DFT results

crystal  space group  case  method  on-site force constant (stiffest axis, with all other atoms held) [eV/Å²]  on-site force constant (middle axis, with all other atoms held) [eV/Å²]  on-site force constant (softest axis, with all other atoms held) [eV/Å²]
hexagonal La2O3  P-3m1  Al on La's site, charge +1, C1 but nearly Cs symmetry, atom: the defect's Al, with 4 O as neighbours  r2SCAN meta-GGA  25.0  23.7  20.1